Simulation summary

We ran r2SCAN on CrCo$_{3}$ [P$\bar{6}$m2, No. 187] and found that its atomic volume is 10.8 Å3/atom.